{"compound": "ordered Hf0.5Zr0.5Se0.5S0.5Te", "space_group": "Pm, No. 6", "system": "superlattice with 2/2 periodicity", "method": "DFT-LDA", "density of states within about 0.4 eV of the Fermi level [states/eV per atom]": 0.243}
{"compound": "Mn6InGaC2", "space_group": "Fm-3m", "system": "1 + 1 superlattice", "method": "r2SCAN meta-GGA", "density of states within about 0.4 eV of the Fermi level [states/eV per atom]": 0.742, "spin polarisation near the Fermi level [%]": -15.95, "largest spin moment on one atom [μB]": 2.713}
{"compound": "PtSSe", "system": "two-dimensional (2D) nanosheet", "method": "PBE+D3(BJ)", "remark": "doubtful", "ionization energy [eV]": 6.3}
{"compound": "ordered GaP0.75As0.25", "space_group": "Amm2, No. 38", "method": "AM05", "hole mass (harmonic mean over directions) [m_e]": 0.167}
{"compound": "PbI2", "system": "two-dimensional (2D) nanosheet, parallel-stacked bilayer with I directly above non-interfacial I", "method": "PBE+D3(BJ)", "lattice constant a [Å]": 4.549, "mean distance to the nearest neighbour [Å]": 3.241, "height between the outermost atoms [Å]": 10.81, "spacing of the two layers' centres [Å]": 7.013}
{"compound": "NbHfCN", "space_group": "R3m, No. 160", "system": "superlattice with 2/2 periodicity", "method": "r2SCAN meta-GGA", "volume [Å³/atom]": 11}
{"compound": "ordered In0.5Al0.5As", "space_group": "Pmc21, No. 26", "method": "r2SCAN meta-GGA", "volume [Å³/atom]": 25}
{"compound": "ordered In0.5Ga0.5S0.5Te0.5", "system": "two-dimensional (2D) nanosheet, parallel-stacked bilayer, S on top of Ga", "method": "r²SCAN+D3(BJ)-ATM", "binding energy of the two layers [J/m²]": 0.208}
{"compound": "Bi2Te3", "system": "two-dimensional (2D) nanosheet, two monolayers in the same orientation, tellurium above tellurium", "method": "HSEsol", "calculated smallest direct gap [eV]": 1.300}
{"compound": "ordered Cd0.75Zn0.25Te0.5Se0.5", "space_group": "Pm, No. 6", "method": "DFT (PBEsol)", "energy of formation [eV/atom]": -0.5}
{"compound": "ordered InAl0.5Ga0.5O3", "space_group": "P-3m1, No. 164", "system": "superlattice with 2/2 periodicity", "method": "DFT (PBEsol)", "hole mass (harmonic mean over directions) [m_e]": 2.658}
{"compound": "Al2ZnS4", "system": "two-dimensional (2D) nanosheet", "method": "DFT-LDA", "remark": "doubtful: it includes the strain energy of another functional's geometry", "energy of formation [eV/atom]": -1.0}
{"compound": "VS2", "system": "two-dimensional (2D) nanosheet", "method": "DFT-LDA", "net moment [μB/atom]": 0.0}
{"compound": "ordered GaSe0.5S0.5", "system": "two-dimensional (2D) nanosheet, bilayer, 180° twist, S on top of Se", "method": "DFT-LDA", "remark": "doubtful", "ionization energy [eV]": 5.5}
{"compound": "PtLaSi", "space_group": "I41md, No. 109", "method": "r2SCAN meta-GGA", "energy of formation [eV/atom]": -1.3}
{"compound": "WSTe", "system": "two-dimensional (2D) nanosheet, bilayer, 180° twist, S on top of W", "method": "DFT-LDA", "remark": "doubtful", "ionization energy [eV]": 3.4}
{"compound": "rock-salt CaTe", "method": "DFT (PBE)", "mean electron mass [m_e]": 0.33}
{"compound": "CrSe2", "system": "two-dimensional (2D) nanosheet, parallel-stacked bilayer, Se on top of Cr", "method": "r²SCAN+rVV10", "calculated band gap [eV]": 0.0}
{"compound": "SnZnSbAs", "space_group": "I212121, No. 24", "system": "superlattice with 1/1 periodicity", "method": "r2SCAN meta-GGA", "mean distance from As to its 4 nearest neighbours [Å]": 2.581}
{"compound": "InGaSSe", "system": "sheet, two layers, parallel, S over Se", "method": "HSE06@PBE", "calculated smallest direct gap [eV]": 2.137}
{"compound": "Re4Nb2TiTa", "space_group": "P2/m, No. 10", "system": "superlattice with 1/1 periodicity", "method": "DFT (PBEsol)", "volume [Å³/atom]": 16}
{"compound": "Zn2PBr", "system": "sheet, two layers, parallel, Br over Zn", "method": "RPBE", "remark": "doubtful", "ionization energy [eV]": 3.9}
{"compound": "Co2FeMn", "space_group": "Immm, No. 71", "method": "PET-OMat-S (machine-learned potential)", "energy of formation [eV/atom]": 0.0}
{"compound": "ordered Cd0.25Zn0.75Se0.5Te0.5", "space_group": "P3m1, No. 156", "method": "DFT-LDA", "lattice constant a [Å]": 4.140, "lattice constant c [Å]": 13.81, "density [g/cm³]": 5.846, "mean distance to the nearest neighbour [Å]": 2.506, "mean distance from Se to its 4 nearest neighbours [Å]": 2.491}